According to PBEsol, interstitial H in a stack of orthorhombic Hf0.5Zr0.5O2 between TiN(111) electrodes (depth in electrode 2.6 Å (from interface 1), sheet density 6.3×10¹³ cm⁻²) (remark: one site in one model) has a Bader charge on H of -0.36 e.

According to r²SCAN, interstitial H in cubic BAs (F-43m) has a Bader charge on H for defect charge state q = +1 of -0.53 e, a Bader charge on H for defect charge state q = 0 of -0.51 e and a Bader charge on H for defect charge state q = -1 of -0.61 e.

According to r²SCAN, H on the N site in wurtzite AlN (remark: may be far off, from a poor partition) has a Bader charge on H for defect charge state q = +2 of -0.88 e, a Bader charge on H for defect charge state q = 0 of -0.99 e and a Bader charge on H for defect charge state q = -1 of -1.03 e.

At the HSE06 level, interstitial H in a TaN(001)/m-HfO<sub>2</sub>(001)/TaN(001) stack (depth in electrode 3.3 Å (from interface 1), sheet density 7.5×10¹³ cm⁻²) (remark: one site in one model; unstable Bader basins) shows a Bader charge on H of -0.52 e.

At the r²SCAN level, H on the N site in monoclinic ordered Ga<sub>0.125</sub>Al<sub>0.875</sub>N (Cm, monoclinic) (ordered alloy, Wyckoff position 4b coordinated by 3 Al and 1 Ga atoms at 1.90 Å on average) (remark: this charge state isn't settled) shows a Bader charge on H for defect charge state q = -2 of -1.02 e.

At the r²SCAN level, the H interstitial in cubic TiSrO<sub>3</sub> (Pm-3m, cubic) shows a Bader charge on H for defect charge state q = +1 of 0.54 e.

At the r²SCAN level, H on the O site in tetragonal zinc tin oxide (Zn<sub>2</sub>SnO<sub>4</sub>) (P4<sub>1</sub>22, tetragonal) (8d lattice site, coordination shell of 3 zinc and 1 tin atoms, mean neighbour distance 2.04 Å) shows a Bader charge on H for defect charge state q = +1 of -0.49 e.

At the LAK level, H interstitial in a TiN(001)/monoclinic HfO<sub>2</sub>(010)/TiN(001) stack containing 3.7 additional O per nm² (depth in electrode 2.7 Å (from interface 1), sheet density 9.4×10¹³ cm⁻²) (remark: one site in one model) shows a Bader charge on H of 0.18 e.

According to HSE06, H_i in a stack of amorphous HfO<sub>2</sub> between W(110) electrodes at 6.2 excess O per square nanometre (depth in electrode 3.8 Å (from interface 1), sheet density 8.8×10¹³ cm⁻²) (remark: one site in one model) has a Bader charge on H of -0.57 e.

At the PBEsol level, interstitial H in a stack of amorphous SiO2 between Mo(110) electrodes with 1.8 more O per nm² (3.8 Å inside the electrode from interface 1, 8.9×10¹³ per cm²) (remark: one site in one model) shows a Bader charge on H of -0.49 e.

According to r²SCAN, interstitial H in ZnInGaO4 (R3m) has a Bader charge on H for defect charge state q = +1 of 0.57 e.

At the r²SCAN level, the H interstitial in FeSi-type RuSi (P2<sub>1</sub>3, cubic) shows a Bader charge on H for defect charge state q = +1 of -0.21 e.

According to r²SCAN, the H interstitial in cuprite (Cu<sub>2</sub>O) has a Bader charge on H for defect charge state q = +1 of -0.24 e, a Bader charge on H for defect charge state q = 0 of -0.34 e and a Bader charge on H for defect charge state q = -1 of -0.35 e.

At the r²SCAN level, H on C's site in 4H-SiC (P63mc) (on the 2a site with 4 Si neighbours at a mean 1.89 Å) shows a Bader charge on H for defect charge state q = +3 of -0.58 e, a Bader charge on H for defect charge state q = +1 of -0.80 e, a Bader charge on H for defect charge state q = 0 of -0.81 e and a Bader charge on H for defect charge state q = -1 of -0.76 e.

At the r2SCAN+rVV10 level, interstitial H in zinc-blende GaSb (F-43m) shows a Bader charge on H for defect charge state q = +1 of -0.39 e and a Bader charge on H for defect charge state q = -1 of -0.44 e.

At the r2SCAN+rVV10 level, the H interstitial in 2H-WSe<sub>2</sub> (P6<sub>3</sub>/mmc, hexagonal) shows a Bader charge on H for defect charge state q = +1 of -0.40 e, a Bader charge on H for defect charge state q = 0 of -0.35 e and a Bader charge on H for defect charge state q = -1 of -0.34 e.